InGaZnO4 quenched into the amorphous state at 270 K ps⁻¹, O atom (bonded to 3 In and 1 Zn; 2.60 Å from the defect) at an O vacancy holding one H (charge +1; as H on metal; the missing O was bonded to 1 In and 2 Zn; nearest metals Zn at 1.8 Å, In at 2.2 Å, Zn at 2.3 Å, In at 2.8 Å and Ga at 3.1 Å) / r²SCAN (remark: not checked against measurements; a learned potential made the glass; includes a lasting rearrangement of the glass; without the cell's charged background, about 0.2 eV higher per unit of positive charge; with the core hole its sign may differ) / initial-state O 1s core-level binding energy shift relative to the O average in the defect-free film: 0.39 eV / initial-state chemical shift of the O 1s XPS binding energy from the same atom's defect-free value: 0.26 eV